[DFT (r2SCAN)] reconstructed OH-terminated amorphous SiO₂ surface with 0.7 HF/nm² added, recoil ejection of Si(OH)2 from the surface, T = 0 K, supercell area 1.45 nm², outward normal recoil of the whole Si(OH)₂ species, with its Si atom 2.52 Å deeper than the topmost atom and 2 Si–O bonds to the surface (remark: a learned potential made the glass; on a coarse k-mesh that may miss the band edges): theoretical slab band gap before the recoil = 6.50 eV
[DFT (r2SCAN)] GaAs(100)-(2×2), ending in As-S pairs, recoil ejection of As from the surface, kick along the outward normal to the As atom, which has 2 As-Ga and 1 As-S bonds to the surface and is outermost, 1.28 nm² cell at 0 K (remark: on a coarse k-mesh that may miss the band edges): theoretical slab band gap before the recoil = 1.44 eV